Calculated properties

At the RPBE on r²SCAN geometries level, Sn migration by the interstitial mechanism in NiSi in Pnma (axes b < a < c) (remark: not checked against measurements) shows a diffusion barrier along [010] of 1.56 eV, a 3D migration barrier of 2.00 eV and a solution energy at the highest saddle point, relative to bulk Sn of 5.62 eV.